First-principles data

1. Ir₄LaB₄ in P4₂/n: HISS density of states within about 0.4 eV of the Fermi level 0.209 states/eV per atom
2. Zr2Pd4ZnAl in P-3m1, Fe substituting for Pd (next to 4 Pd, 3 Zn and 4 Zr), 1 in 16: PBEsol substitution energy 1.4 eV
3. SrZn2GeSi in I4mm: rev-vdW-DF2 density of states within about 0.4 eV of the Fermi level 0.225 states/eV per atom
4. Zn₂Ag₂CaBa in P3̄m1: SevenNet-l3i5 (machine-learned potential) volume 26 Å³/atom
5. AlCuIrTi in F4̄3m: r²SCAN volume 14 Å³/atom
6. GaNiF₆ in R3̄, (101̄0)-oriented surface, thickness t = 5.6 Å: PBEsol largest spin moment on one atom 1.938 μB
7. Fe₅B₂Ge in I4/mcm: PBEsol calculated band gap 0.0 eV
8. ScAlO3 perovskite in Pnma, (100) surface, 10.4 Å film: mBEEF ionization energy 6.9 eV
9. HgTi₂Cl₄ in C2/m, Br at the Cl position (site 2 of 2), with 6.25% bromine: HSE06+D3 (remark: doubtful: the cells may differ in a second way, such as a distortion that only some of them made, so their differences needn't come from the stated change) calculated widest gap near the Fermi level 0.953 eV, calculated gap between filled and empty levels 0.953 eV
10. FeTeO₃F in P2₁/c, (001)-oriented surface, thickness t = 6.2 Å: HSE12s (remark: not the ground state) net magnetic moment 0.8 μB/atom
11. Ni₂PdCo₃ in P6̄m2, (112̄0)-oriented surface, thickness t = 5.1 Å: PBEsol (remark: doubtful) spin polarisation near the Fermi level -80.09 %
12. Pd6Al in R-3: SevenNet-0 (machine-learned potential) volume 15 Å³/atom